compound  case  functional  remark  298 K enthalpy referenced to the isolated reactants [kJ/mol]
initial complex formed between WOF4 and CH3SH in the gas phase before protolytic cleavage to WO(CH3S)F3 and HF  multiplicity: singlet  r²SCAN-D4//ωB97X-D3(BJ)  not checked against measurements  -64.4